Simulation summary

According to DFT-LDA, an antiparallel bilayer of PtS2 on GaS in AbbA BaC stacking (sites lettered from the bottom, anions in capitals, strained to a common lattice) (remark: not checked against measurements) has an interlayer spacing between the facing atomic planes of 2.962 Å, an electrostatic potential step (vacuum above minus below) of -120.0 mV, an interlayer shear mode of rigid layers of 15.9 cm-1 and an interlayer breathing mode of rigid layers of 31.1 cm-1. At the LAK on r²SCAN geometries level, an O atom (bonded to 2 In, 1 Ga and 1 Zn; 3.86 Å from the defect) at interstitial H (charge -1; as a hydroxyl; nearest metals Zn at 2.4 Å, Zn at 2.5 Å, In at 2.6 Å, Zn at 3.0 Å and Ga at 3.4 Å) in a-InGaZnO4 (remark: such values missed their lab check; a learned potential made the glass; metals trap two of the electrons, and in HSE06 such forms are almost never as stable as charge +1) shows a quadrupole coupling C_Q of ¹⁷O of -1.92 MHz. At the HSE06 hybrid DFT level, monoclinic P21/c Hf0.5Zr0.5O2 with 9.38% cation-site Cd doping and 4.69% of O sites vacant for charge compensation (stress-free, one quasi-random Zr15Hf14Cd3O61 cell) (remark: not checked against measurements) shows a mean optical permittivity of 4.31. At the PBEsol on HSE06 geometries level, Mg replacing Hf in HfZrO4 (space group Pc) (polar orthorhombic phase, Hf and Zr in alternate (001) planes, charge -1, spin 1/2, about C1 symmetry, nucleus: O with 2 Zr at 2.05 to 2.14 Å and 1 Hf at 2.14 Å, 2.79 Å from the atom with the most spin) shows an isotropic ¹⁷O hyperfine coupling a of -3.83 MHz, an axial ¹⁷O hyperfine coupling b (A∥ = a + 2b) of -4.60 MHz, a quadrupole coupling eQVzz/h of ¹⁷O of 1.92 MHz and a net spin on the atom (in its Voronoi cell) of 0.027 electrons. According to r²SCAN-D4//ωB97X-D3(BJ), gaseous NbS (name: niobium monosulfide) (remark: not checked against measurements; a ground state's spin is unsure) has an adiabatic electron affinity of 1.01 eV and an anion vertical detachment energy of 1.01 eV. At the ωB97M-V//r²SCAN+rVV10 level, the reaction N-H* + Mo(C6H6)2 → N-Mo(C6H6)(C6H6·H)* on amorphous Si3N4 with 4.3 NH2 and 4.3 NH per nm² (1.16 nm² cell) (remark: not checked against measurements; a structure isn't fully relaxed; its edge-sharing tetrahedra may be unusually reactive; one patch of a glass that a learned potential made; the slab has a lower form) shows a reaction energy (from the separated reactants to the adsorbed products) of 0.37 eV. According to rev-vdW-DF2, the elementary step Ir(CO)2* → Ir(CO)* + CO* on IrAl(110) with mixed Al/Ir termination (remark: this method puts whole depositions too far uphill) has a reaction energy (each species adsorbed separately) of 0.03 eV. According to DD-PBE0 on HSE06 geometries, the N-vacancy pair (N(O)–V(Ga)) in β-Ga2O3 (space group C2/m) (charge +3, spin 1/2, on the Ga site with 4 O at a mean 1.84 Å and the O site with 3 Ga at a mean 1.91 Å, about Cs symmetry, nucleus: Ga with 5 O at 1.89 to 2.04 Å, 3.22 Å from the atom with the most spin) has a quadrupole coupling eQVzz/h of ⁶⁹Ga of 17.0 MHz and a net spin on the atom (in its Voronoi cell) of 0.003 electrons. According to r²SCAN with HSE06 band edges, Pd replacing Zn in wurtzite ZnO (space group P6_3mc) (in the growth that favours it most, with chemical potentials relative to the elements of -0.08 eV for Pd and -2.18 eV for Zn) (remark: the defect may not keep this charge in a larger cell; not checked against measurements) has a formation energy with Fermi level at valence band top (charge -2) of 7.87 eV. At the r²SCAN on PBEsol geometries level, randomly placed Si vacancies in WSi2 (space group I4/mmm) (3.2 per 100 lattice sites, or 5% of the Si sites) shows a rough share of the projected density of states at the Fermi level (on W) of 93 % and a rough share of the projected density of states at the Fermi level (on Si) of 7 %. At the PBEsol (partly with r²SCAN force constants) + T-matrix and Boltzmann transport level, Pb replacing Ge in zinc-blende GeSi (ordered model, neutral, 1e20 defects/cm³) (remark: the same calculation in r2SCAN missed its lab check; the real, disordered material conducts heat much less well) shows a lattice thermal conductivity at 200 K of 54.6 W/(m K), a lattice thermal conductivity at 400 K of 32.7 W/(m K) and a lattice thermal conductivity at 600 K of 24.1 W/(m K). According to RPBE on r²SCAN geometries, W on Ti's site in TiN (space group Fm-3m) (rich limits set by the pure elements or spontaneous vacancies, ignoring other compounds) (remark: not checked against measurements) has a solution energy (Ti-rich, W from bulk W) of 2.42 eV and a solution energy (N-rich, W from bulk W) of 0.65 eV. According to ωB97X-D3(BJ), gaseous GeCl2(NEt2) (name: dichloro(diethylamido)germanium) has a zero-point energy of 3.886 eV. At the rev-vdW-DF2 level, RhF5 adsorbed on Al/Rh-terminated RhAl(110) shows a zero-point energy change on adsorption of -0.03 eV, a net Bader charge on the adsorbate of -2.69 e, a work function change on adsorption (one adsorbate per 1.01 nm²) of 1.57 eV and a highest harmonic wavenumber of the adsorbate of 545 cm-1. At the LDA on r²SCAN+rVV10 geometries level, an isolated slab of 6 cation layers cleaved from bulk rutile GeO2 (P42/mnm) along the (101) plane (bare) (remark: not checked against measurements) shows a surface energy (mean of both faces) of 1.94 J/m², an energy relative to the bulk rutile (P42/mnm) phase of 468.4 meV per cation and a magnitude of the difference between its faces' vacuum levels of 0.01 eV. According to DFT (PBEsol), wurtzite AlN alloyed with Sc at 50% of cation sites, where Sc-containing and Sc-free basal cation planes alternate (stress-free, Al24Sc24N48 cell, uniform polarization reversal through the layered hexagonal structure) (remark: not checked against measurements) has a switching barrier of 40.6 meV per formula unit and an energy of the reversed state relative to the start, with the dopants left in place of 0.0 meV per formula unit. According to HSE06-D3//r²SCAN+rVV10, GeCl4 adsorbed on fluorinated monoclinic HfO2(-111), with 18.3 F per nm² (coverage 0.76 per nm², intact) (remark: not checked against measurements; the surface is metastable, as it has a lower form) has an adsorption energy (negative if bound) of -0.61 eV. At the PBEsol ΔSCF on r²SCAN geometries level, an O atom (bonded to 3 Ti at 1.88 to 2.05 Å; bonded to the added Ti; 1.8 Å into the monoclinic ZrO2(010) from the electrode's outer plane) at Ti on Zr's site (3.0 Å into the monoclinic ZrO2(010) from the electrode's outer plane) in a stack of stack of ZrO2 (monoclinic, (010) orientation) between TiN(001) electrodes with its oxygen content raised by 5.5 atoms/nm² (remark: atoms' shifts narrowly missed their lab check; one small model of the interface; the oxide's binding energies are probably too high) shows a core-level O 1s binding energy (from the Fermi level, calibrated to one measured line) of 530.04 eV. At the rev-vdW-DF2 level, cyclo[CCHCHCH(O)CHCH]_ad + O_ad → cyclo[CCCHCH(O)CHCH]_ad + OH_ad on the (10-15) surface of Ru (remark: not checked against measurements) shows a reaction energy (each species adsorbed separately) of 0.30 eV. At the r²SCAN+rVV10 level, CF adsorbed on the clean W(110) surface (coverage 0.88 per nm², intact) shows a net Bader charge on the adsorbate of -1.08 e, a work function change on adsorption of 0.18 eV and a magnitude of the adsorbate's Hirshfeld spin moment of 0.00 μB. At the r²SCAN+rVV10 level, an α-In2Se3-type monolayer of Ga2S3 (at +2% biaxial strain, relaxed from a polar start, fourfold metal below and sixfold above) (remark: not checked against measurements) shows a lattice constant of 3.665 Å, a thickness between its outer atomic planes of 5.84 Å, a height of the middle anion above the metals' mean of 0.331 Å, an out-of-plane 2D polarization (positive upward) of -13.59 pC/m, an electrostatic potential step (vacuum above minus below) of -1.534 V and a mean in-plane 2D stress (positive if tensile) of 2.96 N/m. According to r2SCAN meta-GGA, Mo at an interstitial site in alpha-AlF3 (remark: the spin is unsure; a lower state may be missing) has a unpaired electrons (charge +4) of 2, a unpaired electrons (charge +3) of 3, a unpaired electrons (charge +2) of 2, a unpaired electrons (charge +1) of 1, a unpaired electrons (charge 0) of 2 and a unpaired electrons (charge -1) of 1. According to r²SCAN+rVV10, polar o-ZrO2 with 6.25% of the cations replaced by Ge ((111) film at +2% biaxial strain, one quasi-random Zr30Ge2O64 cell, uniform polarization reversal through the tetragonal structure) (remark: the polar phase is strongly distorted; the tetragonal structure is distorted) has a volume per cation site (at the transition state) of 34.58 Å³ and a computed band gap (at the transition state) of 4.37 eV. At the a collision-limit estimate on ωB97M(2)//PBE0-D3(BJ) level, the gas-phase reaction MoMeF5 → MoF5 + Me (remark: not checked against measurements) shows a log10 of an upper bound on the high-pressure rate constant in s⁻¹ (200 °C) of 6.9, a log10 of an upper bound on the high-pressure rate constant in s⁻¹ (300 °C) of 9.0 and a log10 of an upper bound on the high-pressure rate constant in s⁻¹ (400 °C) of 10.4.